{"formula": "Cd4Zn4SSe7", "sg": "Pm", "case": "substitutional Hg on the Cd site (HgCd) (site 4 of 4), 1 out of 8", "xc": "PET-OMat-S (machine-learned potential)", "substitution energy E_sub [eV]": 0.89}
{"formula": "iridium boride (IrB3)", "sg": "P6_3/mmc", "case": "substitutional C on the B site (CB) (6-fold site), 1 out of 54", "xc": "PET-OMAD-S (machine-learned potential)", "substitution energy E_sub [eV]": 2.00}
{"formula": "niobium vanadium antimonide (NbVSb4)", "sg": "Cm", "case": "substitutional Ta on the Nb site (Ta_Nb), 1 out of 6", "xc": "GAM", "remark": "doubtful: it includes the strain energy of another functional's geometry", "substitution energy E_sub [eV]": 0.47}
{"formula": "5H-CaAlSi", "case": "substitutional Zr on the Ca site (ZrCa) (site 3 of 3), 1 out of 15", "xc": "DFT-LDA", "remark": "doubtful: it includes the strain energy of another functional's geometry", "substitution energy E_sub [eV]": 0.17}
{"formula": "AlB2-type MnB2", "sg": "P6/mmm", "case": "Cd substituting for Mn, 1 in 8", "xc": "DFT-LDA", "remark": "doubtful: it includes the strain energy of another functional's geometry", "substitution energy E_sub [eV]": 6.13}
{"formula": "MnFeBr4", "sg": "R-3m", "case": "Se substituting for Br (next to 3 Mn), 1 in 16", "xc": "r2SCAN+rVV10", "remark": "doubtful: the cells may be in different spin or electronic states, so their differences needn't come from the stated change", "substitution energy E_sub [eV]": 1.52}
{"formula": "α-AgGaO2", "sg": "R-3m", "case": "Sb substituting for Ag, 1 in 7", "xc": "SCAN+rVV10", "remark": "doubtful: it includes the strain energy of another functional's geometry", "substitution energy E_sub [eV]": 0.56}
{"formula": "ZnGeO3", "sg": "Pnma", "case": "Co substituting for Ge, 1 in 8", "xc": "r2SCAN+rVV10", "remark": "doubtful: the run may have ended in a false, metastable or unconverged electronic or spin state", "substitution energy E_sub [eV]": 3.30}